Calculated properties

Within HSE06@PBE, a sheet of triclinic MoTe4Br (space group P-1, No. 2) (layer count 1) is found to have a computed E_g (direct) of 1.621 eV. Within r2SCAN, the (11-20) surface plane of trigonal H2Cd2O2BrCl (space group P3m1, No. 156) (t_film = 3.7 Å) (remark: doubtful: it includes the strain energy of another functional's geometry) is found to have a specific surface energy of 0.33 J/m2. The (100) surface plane of orthorhombic HfZrSiGe (space group Pmn21, No. 31) (t_film = 5.7 Å) was studied in PBE, where its electron work function equals 3.73 eV. Within PBEsol, orthorhombic Zn2Ni2TiSiO8 (space group Imm2, No. 44) is found to have an effective mass of electrons of 1.87 m_e. B_C (site 7 of 7) in monoclinic Si8C7Ge (space group Pm, No. 6) (14.3% B-doped) was studied in r2SCAN (remark: doubtful), where its density of states within about 0.4 eV of the Fermi energy equals 0.042 states/eV per atom. Within SevenNet-l3i5 (machine-learned potential), V_Ti^× (site 1 of 2) in orthorhombic PbTi3O8 (space group Cmmm, No. 65) (24-atom supercell, elemental reference states) is found to have an energy of formation of 14.13 eV. tetragonal GaAl2As3 (space group I-4m2, No. 119) was studied in PBEsol, where its atomic volume equals 23.0 Å3/atom. Si5C2Ge3 (space group Cm) was studied in PBEsol, where its closest atom–atom distance equals 1.919 angstrom. The (010) surface plane of monoclinic Ti2SiGe (space group C2/m, No. 12) (t_film = 3.7 Å) was studied in r2SCAN, where its density of states within about 0.2 eV of the Fermi energy equals 1.161 states/eV per atom. Within MACE-MPA-0 (machine-learned potential), CoPdNi (space group I4mm) is found to have a bulk modulus B of 186 GPa. Within HSE06@PBE, the (110) surface plane of diamond (carbon) (H-capped slab of thickness 13.8 Å) is found to have a computed E_g (direct) of 2.705 eV. Measurements on bulk C (diamond, Fd-3m) find a smallest direct gap of 7.3 eV. P substituting for N (next to 3 Mo and 3 W) in WMo3N4 (space group P-6m2) (1 in 16) was studied in PBEsol, where its a equals 2.868 angstrom, its c-axis length equals 11.44 angstrom, its doped-site bond distance d_avg, averaged over the 6 nearest neighbours equals 2.305 angstrom and its per-atom volume change ΔV/V_0 equals 2.985 %. Within r2SCAN+D3(BJ)-ATM, the (11-20) surface plane of rhombohedral InGaS3 (space group R3c, No. 161) (t_film = 9.5 Å) is found to have an ionization potential of 6.78 eV. The (10-10) surface plane of hexagonal TiCrP (space group P-62m, No. 189) (t_film = 22.0 Å) was studied in PBEsol (remark: doubtful), where its average distance from each atom to its closest neighbor equals 2.374 angstrom, its film thickness (nucleus to nucleus) equals 20.62 angstrom and its closest atom–atom distance equals 2.253 angstrom. V_Ga^× (site 2 of 2) in trigonal Ga2AlSb3 (space group P3m1, No. 156) (24-atom supercell) was studied in PBE, where its computed width of the largest electronic gap close to E_F equals 0.389 eV and its computed energy gap between occupied and unoccupied states equals 0.000 eV. Within PBE, C substituting for N (site 2 of 6) in HfZrN2 (space group Pm) (16.7% C) is found to have a density of states within about 0.4 eV of the Fermi energy of 0.288 states/eV per atom.